{"formula": "LaTaN2O", "sg": "P3221", "xc": "HLE17", "optical absorption threshold at 10 per micron [eV]": 1.696, "reflectance at 589 nm [%]": 34.87, "n at 589 nm": 3.500, "extinction coefficient k at 589 nm": 1.117, "n at 193 nm": 1.919, "extinction coefficient k at 193 nm": 1.282}
{"formula": "LaAlSe2", "sg": "Cm, no. 8", "case": "at 6 GPa", "xc": "HSE", "optical absorption threshold at 10 per micron [eV]": 1.551, "reflectance at 589 nm [%]": 36.84, "n at 589 nm": 3.909, "extinction coefficient k at 589 nm": 0.811, "n at 193 nm": 2.499, "extinction coefficient k at 193 nm": 2.168}
{"formula": "Na4Y2ScInS8", "sg": "C2/m, no. 12", "case": "+3% biaxial strain in the (100) plane", "xc": "GGA-PBEsol", "optical absorption threshold at 10 per micron [eV]": 2.533, "reflectance at 589 nm [%]": 23.91, "n at 589 nm": 2.910, "extinction coefficient k at 589 nm": 0.099, "n at 193 nm": 2.025, "extinction coefficient k at 193 nm": 1.746}
{"formula": "N", "sg": "Immm, no. 71", "case": "at 3 GPa", "xc": "rev-vdW-DF2", "optical absorption threshold at 10 per micron [eV]": 7.065, "reflectance at 589 nm [%]": 5.115, "n at 589 nm": 1.585, "extinction coefficient k at 589 nm": 0.000, "n at 193 nm": 1.904, "extinction coefficient k at 193 nm": 0.000, "experiment": "N2 (solid) at ambient pressure: refractive index 1.22 (at 488 nm, 60 K)"}
{"formula": "HgBrI", "sg": "Cmc2_1, no. 36", "case": "at 2 GPa", "xc": "r2SCAN+D3(BJ)", "optical absorption threshold at 10 per micron [eV]": 2.769, "reflectance at 589 nm [%]": 21.32, "n at 589 nm": 2.715, "extinction coefficient k at 589 nm": 0.010, "n at 193 nm": 1.719, "extinction coefficient k at 193 nm": 1.333}
{"formula": "Zn3S2Se", "sg": "P6_3mc, no. 186", "case": "at 2 GPa", "xc": "SCAN", "optical absorption threshold at 10 per micron [eV]": 3.962, "reflectance at 589 nm [%]": 19.48, "n at 589 nm": 2.580, "extinction coefficient k at 589 nm": 0.001, "n at 193 nm": 2.743, "extinction coefficient k at 193 nm": 1.969}
{"formula": "Cs6OS2", "sg": "P-3m1, no. 164", "case": "at 0.5 GPa", "xc": "HSE", "optical absorption threshold at 10 per micron [eV]": 3.823, "reflectance at 589 nm [%]": 11.46, "n at 589 nm": 2.024, "extinction coefficient k at 589 nm": 0.000, "n at 193 nm": 1.679, "extinction coefficient k at 193 nm": 1.010}
{"formula": "Cd2LuSbO6", "sg": "C2/m, no. 12", "case": "on the lattice of Ca2LuSbO6", "xc": "HSE", "optical absorption threshold at 10 per micron [eV]": 4.282, "reflectance at 589 nm [%]": 11.63, "n at 589 nm": 2.035, "extinction coefficient k at 589 nm": 0.000, "n at 193 nm": 2.224, "extinction coefficient k at 193 nm": 0.510}
{"formula": "Cs6TaNbSe8", "sg": "P-43m", "xc": "r²SCAN", "optical absorption threshold at 10 per micron [eV]": 2.736, "reflectance at 589 nm [%]": 16.32, "n at 589 nm": 2.356, "extinction coefficient k at 589 nm": 0.000, "n at 193 nm": 2.082, "extinction coefficient k at 193 nm": 1.224}
{"formula": "Li8SnGeO8", "sg": "Amm2, no. 38", "case": "+4.5% shear strain between [010] and [001]", "xc": "HSE", "optical absorption threshold at 10 per micron [eV]": 5.508, "reflectance at 589 nm [%]": 6.646, "n at 589 nm": 1.695, "extinction coefficient k at 589 nm": 0.000, "n at 193 nm": 1.917, "extinction coefficient k at 193 nm": 0.381}
{"formula": "LiICl2", "sg": "P6_3/mmc, no. 194", "xc": "GGA-PBEsol", "optical absorption threshold at 10 per micron [eV]": 3.160, "reflectance at 589 nm [%]": 17.13, "n at 589 nm": 2.409, "extinction coefficient k at 589 nm": 0.075, "n at 193 nm": 1.688, "extinction coefficient k at 193 nm": 0.145}
{"formula": "Ba3As2S8", "sg": "P-3m1, no. 164", "case": "+1.5% biaxial strain in the (0001) plane", "xc": "mBJ", "optical absorption threshold at 10 per micron [eV]": 3.708, "reflectance at 589 nm [%]": 15.54, "n at 589 nm": 2.301, "extinction coefficient k at 589 nm": 0.000, "n at 193 nm": 2.536, "extinction coefficient k at 193 nm": 1.644}